1. Al3Ni2Y in P6/mmm, dilute solid solution of scandium: r²SCAN (remark: it replaces Y; with a chemical potential of -0.92 eV for the replaced atom) enthalpy of solution from the pure element -0.88 eV
2. hexagonal Sb2Te, dilute solid solution of manganese: r²SCAN+rVV10 (remark: it replaces Sb; with a chemical potential of 0.0 eV for the replaced atom) enthalpy of solution from the pure element -1.04 eV
3. Al8C3N4 in R-3m, dilute O-on-N substitution (O_{N}): r²SCAN (remark: with a chemical potential of -3.26 eV for the replaced atom) enthalpy of solution from the pure element -5.46 eV
4. beta-Al12Mg17, dilute solid solution of chromium: r²SCAN (remark: it replaces Mg; with a chemical potential of -0.03 eV for the replaced atom) enthalpy of solution from the pure element 0.19 eV
5. post-perovskite IrCaO3, dilute solid solution of gold: r²SCAN (remark: it replaces Ir; with a chemical potential of -0.12 eV for the replaced atom) enthalpy of solution from the pure element 2.83 eV
6. Ta2Ge in Pnma, dilute Ga solute: r²SCAN (remark: it replaces Ge; with a chemical potential of -0.87 eV for the replaced atom) enthalpy of solution from the pure element -0.71 eV
7. NiSi in Pmmn, dilute solid solution of phosphorus: r²SCAN (remark: it replaces Si; with a chemical potential of -0.16 eV for the replaced atom) enthalpy of solution from the pure element 0.42 eV
8. MnGe in P213, dilute Sc solute: r²SCAN (remark: it replaces Mn; with a chemical potential of -0.31 eV for the replaced atom) enthalpy of solution from the pure element -0.97 eV
9. ordered TiGe0.5Si0.5 in P2_1/m, dilute B-on-Si substitution (B_{Si}): r²SCAN (remark: with a chemical potential of -0.27 eV for the replaced atom) enthalpy of solution from the pure element 0.33 eV
10. hexagonal VSi2, dilute solid solution of gallium: r²SCAN (remark: it replaces Si; with a chemical potential of -0.29 eV for the replaced atom) enthalpy of solution from the pure element 0.30 eV
11. rhombohedral Sb, dilute solid solution of copper: r²SCAN+rVV10 (remark: it replaces Sb) enthalpy of solution from the pure element 1.14 eV, E_sol at the solubility limit 1.14 eV, volume difference relative to the pure host -17.4 Å³ per solute atom
12. delta-TaN in Fm-3m, dilute V solute on Ta's site: r²SCAN (remark: with a chemical potential of -0.6 eV for the replaced atom) enthalpy of solution from the pure element -1.66 eV
13. hexagonal YSi2, dilute solid solution of barium: r²SCAN (remark: it replaces Y; with a chemical potential of -1.93 eV for the replaced atom) enthalpy of solution from the pure element -0.48 eV
14. ε-Al8Fe5, dilute solid solution of molybdenum: r²SCAN (remark: it replaces Fe; with a chemical potential of -0.25 eV for the replaced atom) enthalpy of solution from the pure element -0.13 eV
15. Chevrel-phase Mo3S4, dilute solid solution of cobalt: r²SCAN (remark: it replaces Mo; with a chemical potential of 0.0 eV for the replaced atom) enthalpy of solution from the pure element 0.72 eV
16. Ir2BaSi2 in P2_1/c, dilute solid solution of manganese: r²SCAN (remark: it replaces Si; with a chemical potential of -1.85 eV for the replaced atom) enthalpy of solution from the pure element 0.28 eV
17. antiperovskite Mn4N in Pm-3m, dilute In solute: r²SCAN (remark: it replaces Mn; with a chemical potential of -0.04 eV for the replaced atom) enthalpy of solution from the pure element 0.03 eV
18. fcc Au, dilute solid solution of antimony: r²SCAN (remark: it replaces Au) enthalpy of solution from the pure element 0.57 eV, E_sol at the solubility limit 0.66 eV, volume difference relative to the pure host 7.2 Å³ per solute atom, binding energy E_b of the most strongly bound adjacent solute–vacancy pair 0.21 eV
19. Cu3Au-type PtNi3, dilute solid solution of calcium: r²SCAN (remark: it replaces Ni; with a chemical potential of -0.05 eV for the replaced atom) enthalpy of solution from the pure element 0.69 eV
20. TiHf2N2 in C2/m, dilute O-on-N substitution (O_{N}): r²SCAN (remark: with a chemical potential of -3.84 eV for the replaced atom) enthalpy of solution from the pure element -5.15 eV
21. hcp Hf, dilute solid solution of barium: r²SCAN (remark: it replaces Hf) enthalpy of solution from the pure element 3.01 eV, E_sol at the solubility limit 3.01 eV, volume difference relative to the pure host 11.8 Å³ per solute atom
22. α-Pt2Si, dilute solid solution of scandium: r²SCAN (remark: it replaces Si; with a chemical potential of -1.88 eV for the replaced atom) enthalpy of solution from the pure element -2.00 eV
23. AlFeCo2 in Fm-3m, dilute solid solution of titanium: r²SCAN (remark: it replaces Fe; with a chemical potential of -0.5 eV for the replaced atom) enthalpy of solution from the pure element -1.12 eV
24. bcc Mo, dilute solid solution of indium: r²SCAN (remark: it replaces Mo) enthalpy of solution from the pure element 0.89 eV, E_sol at the solubility limit 0.97 eV, volume difference relative to the pure host 3.8 Å³ per solute atom, binding energy E_b of the most strongly bound adjacent solute–vacancy pair 0.53 eV